First-principles data

Calculations on H atom adsorption on the (111) surface of cubic Cu [Fm-3m, cubic] (unreconstructed (557) vicinal, 12.4 Å wide terraces bounded by close-packed A steps (square microfacets), H in mid-terrace hcp hollows with 3 bonds to terrace Cu, adsorbates 7.6 Å apart parallel to the steps) with r2SCAN+rVV10 on rescaled PBEsol geometries (remark: not checked against measurements) yield an E − E(most stable terrace site) of 0.03 eV.
Calculations on H atom adsorption on the (0001) surface of hexagonal Ru [P6_3/mmc, hexagonal] (unreconstructed vicinal (01-19), close-packed A step (square microfacet), alternating A/B steps, avg. terrace width 10.5 Å, H site: hcp (mid-terrace), coordination: 3 Ru (terrace), 1 H/8.1 Å of step) with r2SCAN+rVV10 on rescaled PBEsol geometries (remark: not checked against measurements) yield an E − E(most stable terrace site) of 0.09 eV.
Calculations on H atom adsorption on the (111) surface of cubic Pt [Fm-3m, cubic] (hydrogen adsorbed in the middle of a 13.6 Å wide terrace of unreconstructed vicinal (557), coordinated to 1 Pt of that terrace, at a coverage of one per 8.3 Å of close-packed type-A step with a square microfacet) with r2SCAN+rVV10 on rescaled PBEsol geometries (remark: not checked against measurements; a single point with large forces left, so relaxing it would change the energy) yield an E − E(most stable terrace site) of 0.00 eV.
With r2SCAN+rVV10 on rescaled PBEsol geometries, we obtain for O atom adsorption on the (111) surface of cubic Rh [Fm-3m, cubic] (non-reconstructed (332) vicinal, 12.3 Å terraces separated by close-packed type-B steps with triangular microfacets, O occupying fcc step sites 8.0 Å apart along the step, each binding 2 Rh on the step edge and 1 in the terrace) (remark: not checked against measurements; run without spin, though the metal is nearly magnetic) an E − E(most stable terrace site) of -0.15 eV.
Calculations on Cl atom adsorption on the (111) surface of cubic Ag [Fm-3m, cubic] (unreconstructed (557) slab with close-packed, square-faceted steps and 14.1 Å terraces, 1 Cl per 8.6 Å of step length, occupying a 3-fold fcc hollow at the step with 1 step-edge and 2 terrace Ag neighbors) with PBEsol (remark: not checked against measurements) yield an E − E(most stable terrace site) of -0.03 eV.